low-density a-InGaZnO4 (ρ = 5.53 g/cm³), O atom (neighbours Zn at 1.90 Å (which has 4 O), Zn at 1.96 Å (4 O), Zn at 1.98 Å (4 O), Zn at 2.05 Å (5 O); 2.6 Å from the defect) at interstitial H (charge -1; as H on metal; nearest metals Zn at 1.6 Å, Zn at 1.7 Å, Zn at 2.5 Å, Zn at 2.9 Å and Zn at 3.1 Å) by HSE06 on r2SCAN geometries (remark: such values missed their lab check; a learned potential made the glass; usually not the lowest form at this charge; includes a lasting rearrangement of the glass) -> ¹⁷O quadrupolar coupling constant C_Q 2.46 MHz, EFG tensor asymmetry 0.43